At the DFT (r2SCAN) level, hexagonal ZnSe(112̄2) surface in P6₃mc shows a surface energy σ of 0.56 J m⁻². As measured, ZnSe (F-43m) has a surface energy of 0.6 J/m² ((110) face, fracture energy, fracture experiments).